Simulation summary

At the MACE-MPA-0 (machine-learned potential) level, hexagonal InNb4B2P (P-6m2) shows a G_VRH of 99.05 GPa, a Young's modulus (Voigt–Reuss–Hill average) of 250.2 GPa, an elastic stiffness constant C11 of 287.2 GPa, an elastic stiffness constant C12 of 97.92 GPa, an elastic stiffness constant C13 of 129.0 GPa and an elastic stiffness constant C33 of 303.5 GPa.

At the PET-MAD-S 1.6 (machine-learned potential) level, monoclinic Au2Rb2Cs2AsP (Pm) shows a G_VRH of 8.60 GPa, a Young's modulus (Voigt–Reuss–Hill average) of 22.51 GPa, a maximum phonon frequency at Γ (simulation cell) of 284.0 1/cm, a mixing enthalpy with respect to Ama2 CsRbAuP and Ama2 CsRbAuAs of -0.432 meV per atom, a ν (Hill average) of 0.308 and a longitudinal sound speed in the polycrystalline material of 2.341 km s⁻¹.

According to PET-OMat-S (machine-learned potential), ScCu2Al3 (P6/mmm) has a G_VRH of 67.01 GPa, a Young's modulus (Voigt–Reuss–Hill average) of 163.7 GPa, an elastic stiffness constant C11 of 170.7 GPa, an elastic stiffness constant C12 of 48.37 GPa, an elastic stiffness constant C13 of 58.23 GPa and an elastic stiffness constant C33 of 217.7 GPa.

According to PET-OMAD-S (machine-learned potential), cubic ZnSc3N (Pm-3m) has a G_VRH of 73.01 GPa, a Young's modulus (Voigt–Reuss–Hill average) of 180.3 GPa, an elastic stiffness constant C11 of 209.4 GPa, an elastic stiffness constant C12 of 65.49 GPa, an elastic stiffness constant C44 of 73.72 GPa and a ν (Hill average) of 0.235.

According to rVV10, BiSbSTe2 (P2/m) has a G_VRH of 19.53 GPa, a Young's modulus (Voigt–Reuss–Hill average) of 49.27 GPa, a maximum phonon frequency at Γ (simulation cell) of 191.7 1/cm and a ν (Hill average) of 0.262.

According to PET-MAD-S 1.6 (machine-learned potential), hexagonal ZrHfCSe (P63mc) has a G_VRH of 108.3 GPa, a Young's modulus (Voigt–Reuss–Hill average) of 262.2 GPa, an elastic stiffness constant C11 of 269.2 GPa, an elastic stiffness constant C12 of 71.20 GPa, an elastic stiffness constant C13 of 91.91 GPa and an elastic stiffness constant C33 of 321.2 GPa.

At the SevenNet-l3i5+D3(BJ) (machine-learned potential) level, triclinic CdMgGe2P3As (P1) shows a G_VRH of 22.83 GPa, a Young's modulus (Voigt–Reuss–Hill average) of 61.61 GPa, a maximum phonon frequency at Γ (simulation cell) of 363.7 1/cm, a mixing enthalpy with respect to C2 Cd2Ge2P3As and C2 Mg2Ge2P3As of 0.686 meV per atom, a ν (Hill average) of 0.349 and a longitudinal sound speed in the polycrystalline material of 4.896 km s⁻¹.

According to PBEsol, cubic ruthenium ditelluride (at 2 GPa) has a G_VRH of 86.41 GPa, a Young's modulus (Voigt–Reuss–Hill average) of 215.6 GPa, an elastic stiffness constant C11 of 290.3 GPa, an elastic stiffness constant C12 of 68.35 GPa, an elastic stiffness constant C44 of 73.04 GPa and a ν (Hill average) of 0.247.

At the PET-OMAD-S (machine-learned potential) level, Mg4SiGe (R-3m) shows a G_VRH of 38.58 GPa, a Young's modulus (Voigt–Reuss–Hill average) of 92.28 GPa, an elastic stiffness constant C11 of 102.1 GPa, an elastic stiffness constant C12 of 24.67 GPa, an elastic stiffness constant C13 of 25.08 GPa and an elastic stiffness constant C33 of 101.5 GPa.

Experimentally, Bi2O2Se (I4/mmm) at ambient pressure has a Young's modulus of 59.9 GPa. According to r²SCAN, Bi2O2Se (I4/mmm) (at 10 GPa) has a G_VRH of 52.78 GPa, a Young's modulus (Voigt–Reuss–Hill average) of 139.8 GPa, an elastic stiffness constant C11 of 220.5 GPa, an elastic stiffness constant C12 of 122.0 GPa and an elastic stiffness constant C13 of 83.31 GPa.

According to PBEsol, trigonal PbCdTeO6 (P312) has a G_VRH of 38.37 GPa, a Young's modulus (Voigt–Reuss–Hill average) of 103.0 GPa, an elastic stiffness constant C11 of 220.9 GPa, an elastic stiffness constant C12 of 128.1 GPa and an elastic stiffness constant C13 of 64.10 GPa.

According to SevenNet-0 (machine-learned potential), tetragonal PdTaTiHf (P4mm) (remark: doubtful: it relaxed to a cell whose proportions differ from the given one's by over 8%) has a G_VRH of 17.99 GPa, a Young's modulus (Voigt–Reuss–Hill average) of 52.01 GPa, an elastic stiffness constant C11 of 177.8 GPa, an elastic stiffness constant C12 of 146.7 GPa, an elastic stiffness constant C13 of 152.2 GPa and an elastic stiffness constant C33 of 172.8 GPa.